Task: estimate the DFT-r2SCAN result for AlSc2N3 (C2/m) (at the lattice parameters of Sc2GaN3).
Answer: average nearest-neighbor distance 2.137 Å and ⟨d⟩ from the Al site to its 6 NNs 2.153 Å

Task: estimate the optB88-vdW result for molybdenum triboride (R-3m).
Answer: atomic volume 9 Å³ per atom

Task: estimate the rev-vdW-DF2 result for aluminum monotelluride (R-3m).
Answer: atomic volume 32 Å³ per atom

Task: estimate the rev-vdW-DF2 result for CaLaRu2Sn2 (P4mm).
Answer: near-Fermi-level density of states (DOS, window half-width ≈ 0.2 eV) 0.658 states/eV per atom

Task: estimate the DFT-r2SCAN result for ZrNbWAl9 (Fmm2).
Answer: enthalpy of formation -0.4 eV atom⁻¹

Q: What does AM05 give for ordered Sc0.5In0.5N (R3m)?
A: The average electron effective mass is 0.20 m0.

Q: What does DFT-r2SCAN give for ZrTe (P-6m2) (-1.5% uniaxial strain along [11-20])?
A: The near-Fermi-level density of states (DOS, window half-width ≈ 0.2 eV) is 0.140 states/eV per atom, the strain-induced change in total energy is 1.675 meV per atom and the uniaxial stress σ (positive in tension) is -1.547 GPa.

Task: estimate the DFT-HSE06 result for YGe3 (Cmcm) (uniaxially strained by -1% along [010]).
Answer: atomic volume 20 Å³ per atom

Task: estimate the DFT-PBEsol result for Y2BiO2 (I4/mmm) (+3% uniaxial strain along [100]) (remark: doubtful).
Answer: strain-induced change in total energy 4.061 meV per atom

Q: What does DFT-PBEsol give for Al2GaIn2N5 (I-4m2)?
A: The directionally averaged hole effective mass (harmonic mean) is 0.339 m0, the VRH shear modulus G is 81.34 GPa, the Hill-averaged Young's modulus is 210.4 GPa, the C11 is 307.8 GPa and the C12 is 63.29 GPa.

Task: estimate the DFT-r2SCAN result for FeNaI4 (I-4) (remark: not the ground state).
Answer: enthalpy of formation -0.9 eV atom⁻¹

Q: What does DFT-HSE06 give for barium azide (Fddd)?
A: The calculated E_gap is 5.0 eV.

Task: estimate the DFT-HSE06 result for RhAgK2H6 (P-3m1) (at the lattice parameters of Rb2AgRhH6).
Answer: calculated minimum direct band gap 3.284 eV

Q: What does PET-MAD-S 1.6 (machine-learned potential) give for Ca2CuN2 (I4/mmm)?
A: The C44 is 33.06 GPa, the isotropic Poisson ratio (VRH) is 0.295, the polycrystalline longitudinal sound velocity is 6.307 km/s, the isotropic aggregate V_S is 3.400 km/s and the Debye temperature Θ_D from the average sound velocity is 454.0 K.

Task: estimate the HSE12s result for As3PSe6 (Pm).
Answer: calculated minimum direct band gap 0.547 eV

Q: What does SevenNet-l3i5 (machine-learned potential) give for PbIn2Au2Sb (R3m)?
A: The C44 is 6.00 GPa, the isotropic Poisson ratio (VRH) is 0.435, the polycrystalline longitudinal sound velocity is 2.349 km/s, the isotropic aggregate V_S is 0.797 km/s and the Debye temperature Θ_D from the average sound velocity is 90.03 K.